DFT results

When an In atom (bonded to 6 O; to 5 O without the defect; 3.27 Å from the defect) at interstitial H (charge -1; as H on metal; nearest metals Ga at 1.6 Å, In at 2.4 Å, In at 3.1 Å, In at 3.3 Å and Ga at 3.6 Å) in amorphous In-Ga oxide (In:Ga = 3:1) is calculated with r2SCAN meta-GGA (remark: not checked against measurements; a learned potential made the glass; usually not the lowest form at this charge; includes a lasting rearrangement of the glass; without the cell's charged background, about 0.2 eV higher per unit of positive charge; with the core hole its sign may differ), the initial-state In 1s binding-energy shift (relative to its element's mean in the defect-free film) is 0.06 eV and the initial-state In 1s binding-energy shift (relative to the same atom without the defect) is 0.08 eV. We ran r2SCAN meta-GGA on an In atom (bonded to 6 O; 3.49 Å from the defect) at an O vacancy holding two H (charge 0; as two H on metals; the missing O was bonded to 3 In; nearest metals In at 2.2 Å, In at 2.3 Å, In at 2.4 Å, In at 3.2 Å and In at 3.2 Å) in amorphous form of In$_2$O$_3$ (remark: not checked against measurements; a learned potential made the glass; with the core hole its sign may differ) and found that its initial-state In 1s binding-energy shift (relative to its element's mean in the defect-free film) is -0.26 eV and its initial-state In 1s binding-energy shift (relative to the same atom without the defect) is -0.35 eV. When an In atom (bonded to 6 O; 3.64 Å from the defect) at an O vacancy holding one H (charge +1; as H on metal; the missing O was bonded to 2 In and 2 Zn; nearest metals Zn at 1.9 Å, In at 2.1 Å, Zn at 2.6 Å, In at 3.0 Å and In at 3.6 Å) in amorphous In-Zn-O with In:Zn = 1:1 is calculated with r2SCAN meta-GGA (remark: not checked against measurements; a learned potential made the glass; without the cell's charged background, about 0.2 eV higher per unit of positive charge; with the core hole its sign may differ), the initial-state In 1s binding-energy shift (relative to its element's mean in the defect-free film) is -0.06 eV and the initial-state In 1s binding-energy shift (relative to the same atom without the defect) is -0.03 eV. We ran r2SCAN meta-GGA on an In atom (bonded to 6 O; to 7 O without the defect; 2.36 Å from the defect) at an O vacancy (charge 0; the missing O was bonded to 1 In and 2 Ga; nearest metals Ga at 1.7 Å, Ga at 2.0 Å, In at 2.4 Å, In at 2.9 Å and Ga at 3.7 Å) in amorphous In-Ga oxide (In:Ga = 2:1) (remark: not checked against measurements; a learned potential made the glass; it may ionize in a larger cell; with the core hole its sign may differ) and found that its initial-state In 1s binding-energy shift (relative to its element's mean in the defect-free film) is 0.14 eV and its initial-state In 1s binding-energy shift (relative to the same atom without the defect) is 0.10 eV. When an In atom (neighbours O at 2.08, 2.11, 2.13, 2.31 and 2.41 Å; H at 1.94 Å; nearest metal In at 3.12 Å; 1.94 Å from the defect) at an O vacancy holding two H (charge +2; as one H on metal and a hydroxyl; the missing O was bonded to 3 In and 1 Ga; nearest metals In at 2.1 Å, In at 2.2 Å, Ga at 2.4 Å, In at 2.4 Å and Ga at 3.7 Å) in amorphous In-Ga-Zn oxide (In:Ga:Zn = 3:2:1) is calculated with r2SCAN meta-GGA (remark: not checked against measurements; a learned potential made the glass; without the cell's charged background, about 0.2 eV higher per unit of positive charge; with the core hole its sign may differ), the initial-state In 1s binding-energy shift (relative to its element's mean in the defect-free film) is 0.28 eV and the initial-state In 1s binding-energy shift (relative to the same atom without the defect) is 0.34 eV. When an In atom (bonded to 5 O and 1 H; to 5 O without the defect; 1.99 Å from the defect) at interstitial H (charge -1; as H on metal; nearest metals Ga at 1.9 Å, Ga at 2.0 Å, In at 2.0 Å, Zn at 2.6 Å and In at 3.3 Å) in non-crystalline In–Ga–Zn oxide with [In]:[Ga]:[Zn] = 2:3:1 is calculated with r2SCAN meta-GGA (remark: not checked against measurements; a learned potential made the glass; usually not the lowest form at this charge; without the cell's charged background, about 0.2 eV higher per unit of positive charge; with the core hole its sign may differ), the initial-state In 1s binding-energy shift (relative to its element's mean in the defect-free film) is 0.34 eV and the initial-state In 1s binding-energy shift (relative to the same atom without the defect) is 0.03 eV. When an In atom (neighbours O at 2.03, 2.24, 2.28, 2.33 and 2.33 Å; H at 1.86 Å; nearest metal Ga at 3.15 Å; 1.86 Å from the defect) at interstitial H (charge -1; as H on metal; nearest metals In at 1.9 Å, In at 1.9 Å, Ga at 3.2 Å, Ga at 3.3 Å and Ga at 3.3 Å) in amorphous In-Ga-Zn oxide (In:Ga:Zn = 3:1:1) is calculated with r2SCAN meta-GGA (remark: not checked against measurements; a learned potential made the glass; usually not the lowest form at this charge; without the cell's charged background, about 0.2 eV higher per unit of positive charge; with the core hole its sign may differ), the initial-state In 1s binding-energy shift (relative to its element's mean in the defect-free film) is 0.15 eV and the initial-state In 1s binding-energy shift (relative to the same atom without the defect) is 0.00 eV. When an In atom (bonded to 6 O; 3.59 Å from the defect) at an O vacancy holding one H (charge +1; as H on metal; the missing O was bonded to 2 In and 2 Zn; nearest metals Zn at 1.8 Å, In at 2.0 Å, In at 2.5 Å, Zn at 2.7 Å and In at 3.5 Å) in non-crystalline In–Ga–Zn oxide with [In]:[Ga]:[Zn] = 2:1:3 is calculated with r2SCAN meta-GGA (remark: not checked against measurements; a learned potential made the glass; without the cell's charged background, about 0.2 eV higher per unit of positive charge; with the core hole its sign may differ), the initial-state In 1s binding-energy shift (relative to its element's mean in the defect-free film) is -0.20 eV and the initial-state In 1s binding-energy shift (relative to the same atom without the defect) is 0.13 eV.